Computed values

Task: estimate the r2SCAN result for Ca3TaNb2N6 in C2/m.
Answer: mean interband ε″ (800–2500 nm) 2.7

Task: estimate the r2SCAN result for Sc3Ni2Ga9 in Immm.
Answer: mean interband ε″ (800–2500 nm) 31

Task: estimate the r2SCAN result for Sr3SnGe3 in Cmcm, no. 63.
Answer: mean interband ε″ (800–2500 nm) 18

Q: What does r2SCAN give for Zr2CrPd in P4/mmm, no. 123?
A: The mean interband ε″ (800–2500 nm) is 32.

Task: estimate the r2SCAN result for Gd2Ir2Cu in Immm, no. 71.
Answer: mean interband ε″ (800–2500 nm) 32

Q: What does r²SCAN+rVV10 give for Y6BiTe5 in C2/m, no. 12?
A: The mean interband ε″ (800–2500 nm) is 3.0.

Q: What does r2SCAN give for BaGaAl in P4/nmm?
A: The mean interband ε″ (800–2500 nm) is 19.

Task: estimate the r2SCAN result for LaYAuSi3 in Fmmm, no. 69.
Answer: mean interband ε″ (800–2500 nm) 24

Q: What does r2SCAN give for YZn17Al in R3m, no. 160?
A: The mean interband ε″ (800–2500 nm) is 78.

Q: What does r2SCAN give for V5W4Rh in P4/mmm, no. 123?
A: The mean interband ε″ (800–2500 nm) is 65.

Task: estimate the r2SCAN result for YCo4Ge6 in I-42m.
Answer: mean interband ε″ (800–2500 nm) 14

Task: estimate the r2SCAN result for Hf2FeZn in P4/mmm.
Answer: mean interband ε″ (800–2500 nm) 25

Task: estimate the r2SCAN result for La2PtAl6Ge4 in R-3m, no. 166.
Answer: mean interband ε″ (800–2500 nm) 15

Q: What does r2SCAN give for Zr3Sn in Cmcm, no. 63?
A: The mean interband ε″ (800–2500 nm) is 40.

Q: What does r²SCAN+rVV10 give for Ag3SiTe4 in I-42m, no. 121?
A: The mean interband ε″ (800–2500 nm) is 7.0.

Task: estimate the r2SCAN result for HfVP in Pnma, no. 62.
Answer: mean interband ε″ (800–2500 nm) 40